| crystal | case | functional | remark | log10(r/s⁻¹) per free site from the gas at 1 Torr and 100 °C | log10(r/s⁻¹) per free site from the gas at 1 Torr and 200 °C | log10(r/s⁻¹) per free site from the gas at 1 Torr and 300 °C | log10(r/s⁻¹) per free site from the gas at 1 Torr and 400 °C | base-10 log of the elementary-step rate constant, in s⁻¹, from the adsorbed initial state at 100 °C | base-10 log of the elementary-step rate constant, in s⁻¹, from the adsorbed initial state at 200 °C |
|---|---|---|---|---|---|---|---|---|---|
| α-cristobalite SiO2(101) with 4.9 single silanols per nm² | reaction O-Si(OEt)3* + H2O2 → O-Si(OEt)2(OOH)* + EtOH (co-reactant's ligand exchange; following O-H* + Si(OEt)4 → O-Si(OEt)3* + EtOH; the grafted Si is bonded to one O of the surface), 1.63 nm² cell | transition-state theory on HSE06-D3(BJ)//r²SCAN+rVV10 with a ωB97M-V cluster correction | r2SCAN+rVV10 missed its lab check on barriers; a lower path may exist; this method's largest rise lies between other states | -7.1 | -5.4 | -4.3 | -3.4 | -3.5 | -0.2 |